{"compound": "H-covered Si(001)-(2×1) with rebonded SB step edges, apart from the reacting sites", "system": "reaction GeH4(g) → GeH3* + H* (dissociative adsorption) at two neighbouring rebonded atoms at a step's foot (bare Ge and bare Ge), 4.73 nm² cell", "method": "r2SCAN+rVV10", "Ge-Ge distance at the transition state (a bond that the reaction forms) [Å]": 3.17, "H-Ge distance at the transition state (a bond that the reaction forms) [Å]": 1.89, "Ge-H distance at the transition state (a bond that the reaction breaks) [Å]": 1.67, "lower bound on the transition state's imaginary frequency [cm-1]": 62}